Calculated properties

crystal	symmetry	theory	elastic Debye temperature [K]
MgCd2ZnS4	P3m1	PBEsol	260.9
Hf2Ta2NbCN4	Cm	PET-OMat-S (machine-learned potential)	446.3
Ga5As4Sb	Cm	PET-MAD-S 1.6 (machine-learned potential)	307.2
Mn2V2O7	C2/m	r2SCAN	453.6